## gas-phase reaction WBr3 → WBr2 + Br
ωB97M-V//PBE0-D3(BJ) results
remark: not checked against measurements; a ground state's spin is unsure
reaction enthalpy at 298 K: 354.2 kJ/mol

## titanium nitride (TiN) in Fm3̄m, W interstitial (Wᵢ)
optB86b-vdW on r2SCAN geometries results
remark: not checked against measurements
solution energy (against bulk W): 11.34 eV

## amorphous InGaZnO4, O atom (bonded to 2 Ga and 2 Zn; 3.77 Å from the defect) at an O vacancy (charge 0; the missing O was bonded to 1 In, 1 Ga and 1 Zn; nearest metals Ga at 1.8 Å, In at 2.1 Å, Zn at 2.4 Å, Ga at 2.8 Å and Ga at 3.2 Å)
LAK on r2SCAN geometries results
remark: such values missed their lab check; a learned potential made the glass; it may ionize in a larger cell
quadrupole coupling C_Q of ¹⁷O: -2.81 MHz

## aqueous half-reaction [Cu(OH)(H2O)5]⁺ + H⁺ + e⁻ ⇌ [Cu(H2O)4]⁺ + 2 H2O
PBE0-D3(BJ)/SMD//B3LYP-D4 with 12 explicit outer waters results
remark: the method's mean absolute error on like measurements is 0.19 V
standard reduction potential vs SHE: 0.55 V

## polar dissociation of an isolated CrO₂Br molecule to CrOBr⁺ and O⁻ by electron impact
r2SCAN-D4//ωB97X-D3(BJ) results
remark: not checked against measurements; the double hybrid and the other functionals disagree; a ground state's spin is unsure
thermochemical threshold energy at 0 K: 12.65 eV

## bare α-Al2O3(0001), surface O atom (bonded to 3 Al, and to Hf of the adsorbate; level with the adsorbate-free surface's top heavy atom; one of 3 alike) beside intact adsorbed Hf(NEtMe)4, coverage 0.73 per nm²
r2SCAN ΔSCF on r2SCAN+rVV10 geometries results
remark: its lab check passed, but had no case like this
core-level O 1s binding energy (from the vacuum level of the adsorbate-free surface, calibrated to one measured line): 535.70 eV
core-level O 1s binding-energy shift (relative to the substrate's own line): 0.36 eV
initial-state part of the O 1s shift (relative to the substrate's own line): 0.44 eV
final-state (screening) part of the O 1s shift (relative to the substrate's own line): -0.08 eV

## aqueous cleavage of the Ge-Ge bond of GeH2(GeH3)-GeH3 (a cluster model of germanium) by two HF, explicit solvation by 3 extra waters, 1 molar etchant in preassociated form, direct channel, not via an adduct
ωB97M-V/C-PCM//B3LYP-D4 results
remark: this method missed its lab check; ωB97M-V's barriers for Ge and SiGe are far above those from measured etch rates
Gibbs energy barrier at 25 °C (largest rise from the reactants or any minimum reached first): 179.9 kJ/mol
log10 of the Eyring rate per bond in s⁻¹ (25 °C, 1 mol/L of preassociated etchant): -18.7

## tungsten (W) in Im3̄m, substitutional Ag on the W site at the 1/2⟨111⟩ edge dislocation, b = 1/2⟨111⟩, line direction ⟨112⟩, slip plane (110), defect spacing of 7.7 Å along the line
r2SCAN on PBEsol geometries results
remark: this method missed its lab check
binding energy to the dislocation (positive if they attract): 1.39 eV

## intermediate of the gas-phase ligand exchange Ru(EtCp)(dmpd) + AlH3 → RuH(dmpd) + AlH2(EtCp), singlet, with both the old and the new bonds; dmpd: 2,4-dimethylpentadienyl
r2SCAN-D4//ωB97X-D3(BJ) results
remark: not checked against measurements
enthalpy at 298 K relative to the separated reactants: -71.4 kJ/mol

## gas-phase dissociative ionization e⁻ + ZnCl(StBu) → Zn(StBu) + Cl⁺ + 2 e⁻
ωB97M-V//ωB97X-D3(BJ) results
remark: not checked against measurements
thermochemical threshold energy at 0 K: 17.52 eV

## capture of a free electron by vapor-phase Ni(O₂CH)₂ with dissociation to Ni(O₂CH)⁻ + O₂CH
ωB97M-V//ωB97X-D3(BJ) results
remark: not checked against measurements; a ground state's spin is unsure
thermochemical threshold energy at 0 K: 3.39 eV

## TiRhSi in Pnma, r2SCAN structure, axes b < a < c
r2SCAN + Boltzmann transport with a constant mean free path results
remark: not checked against measurements
transverse orbital magnetoresistance Δρ/ρ (averaged over three axes, with field times mean free path at 100 T nm): 1.3 %
transverse orbital magnetoresistance Δρ/ρ (averaged over three axes, with field times mean free path at 1000 T nm): 35 %
longitudinal orbital magnetoresistance Δρ/ρ (averaged over three axes, with field times mean free path at 100 T nm): 0.76 %
longitudinal orbital magnetoresistance Δρ/ρ (averaged over three axes, with field times mean free path at 1000 T nm): 17 %